We ran optB88-vdW on monoclinic ScSb₃Se₃Te₃ (#8) and found that its calculated smallest direct gap is 0.710 eV.